Simulation summary

With AM05, we obtain for Li2AlBSe4 [I-4] a calculated energy gap of 2.84 eV.

With LDA, we obtain for Pt$_{2}$AuIn [P4/mmm] a V/N of 16.2 Å³/atom.

Calculations on VHf$_{2}$NbC$_{4}$ [Cmmm] with r2SCAN yield a calculated energy gap of 0.00 eV.

Calculations on LaClBrI [R3m] with LDA yield a formation energy per atom of -2.18 eV atom⁻¹.

With rVV10, we obtain for ZnN$_{6}$ [P2$_{1}$/c] (biaxially strained by +0.5% in the (100) plane) a V/N of 14.0 Å³/atom.

With HISS, we obtain for ZrVO$_{4}$ [Pc] a calculated energy gap of 3.81 eV.

Calculations on Ag2CuSi [P4/mmm] with PBEsol yield a basal-plane resistivity scaling figure of merit (ρ$_{0λ}$) of 8.383 10⁻¹⁶ Ω m² and a ρλ figure of merit for c-axis transport of 10.40 10⁻¹⁶ Ω m².

Calculations on Sr$_{2}$AgAs [R$\bar{3}$m] with PBEsol yield a lowest zone-centre optic mode frequency (negative when imaginary) of 64.84 cm^-1.

With PBEsol, we obtain for Zn$_{4}$CdS$_{3}$Te$_{2}$ [P1] a longitudinal wave speed c$_{L}$ in a polycrystal of 4.330 km/s, a transverse elastic wave velocity in the polycrystal of 2.251 km/s and a Debye temperature from elastic constants of 262.4 K.

Calculations on Sr$_{3}$Ti$_{2}$SnO$_{9}$ [P$\bar{3}$m1] with LDA yield a directional harmonic mean hole mass ⟨1/m$_{h}$*⟩⁻¹ of 1.102 m_0.

Calculations on Y$_{2}$ScAu$_{3}$O$_{6}$ [C2/m] with PBEsol yield a static dielectric constant of 13.5.

With PBEsol, we obtain for KCoS$_{2}$ [R3m] (remark: without LO-TO splitting) a maximum zone-center phonon frequency (no LO-TO splitting) of 346 cm^-1.